Calculated properties

| crystal | symmetry | functional | result |
|---|---|---|---|
| C2H5ClN6PbS | P21/c | r2SCAN+rVV10 | Bader volume averaged over Pb sites 24.4 Å³; Bader volume averaged over C sites 5.8 Å³; Bader volume averaged over N sites 12.7 Å³; Bader volume averaged over H sites 3.5 Å³; Bader volume averaged over S sites 28.3 Å³; Bader volume averaged over Cl sites 34.0 Å³ |
| Ni2SiP | P21/c | r²SCAN | Bader volume averaged over Ni sites 10.9 Å³; Bader volume averaged over Si sites 12.4 Å³; Bader volume averaged over P sites 14.2 Å³ |
| Sc4Mo2C3S3 | C2/c | r²SCAN | Bader volume averaged over Sc sites 9.5 Å³; Bader volume averaged over Mo sites 13.4 Å³; Bader volume averaged over C sites 14.0 Å³; Bader volume averaged over S sites 20.8 Å³ |
| Pb2Ge(SeO3)4 | P21/c | r²SCAN | Bader volume averaged over Pb sites 22.2 Å³; Bader volume averaged over Ge sites 6.1 Å³; Bader volume averaged over Se sites 14.8 Å³; Bader volume averaged over O sites 14.0 Å³ |
| double perovskite IrCeSr2O6 | - | r²SCAN | Bader volume averaged over Sr sites 16.7 Å³; Bader volume averaged over Ce sites 15.2 Å³; Bader volume averaged over Ir sites 12.0 Å³; Bader volume averaged over O sites 13.4 Å³ |
| Pd6Ba2SiAs | R-3m | r²SCAN | Bader volume averaged over Ba sites 26.0 Å³; Bader volume averaged over Pd sites 21.6 Å³; Bader volume averaged over Si sites 13.5 Å³; Bader volume averaged over As sites 18.3 Å³ |
| Zn7Au2Zr3 | R-3m | r²SCAN | Bader volume averaged over Zr sites 16.7 Å³; Bader volume averaged over Au sites 21.2 Å³; Bader volume averaged over Zn sites 15.3 Å³ |
| VCe8S17 | C2/m | r²SCAN | Bader volume averaged over Ce sites 18.1 Å³; Bader volume averaged over V sites 9.5 Å³; Bader volume averaged over S sites 25.5 Å³ |
| NiV6Si | Pm-3 | r²SCAN | Bader volume averaged over V sites 11.3 Å³; Bader volume averaged over Ni sites 15.7 Å³; Bader volume averaged over Si sites 17.5 Å³ |
| Pt3PdLa4 | Pmm2 | r²SCAN | Bader volume averaged over La sites 22.1 Å³; Bader volume averaged over Pd sites 26.9 Å³; Bader volume averaged over Pt sites 29.2 Å³ |
| Sn2NpRb3Te6 | C2/m | r2SCAN+rVV10 | Bader volume averaged over Rb sites 30.3 Å³; Bader volume averaged over Np sites 22.7 Å³; Bader volume averaged over Sn sites 25.0 Å³; Bader volume averaged over Te sites 47.8 Å³ |
| Ga4InPd3Ca2 | P-4m2 | r²SCAN | Bader volume averaged over Ca sites 14.3 Å³; Bader volume averaged over Pd sites 24.1 Å³; Bader volume averaged over In sites 22.1 Å³; Bader volume averaged over Ga sites 18.4 Å³ |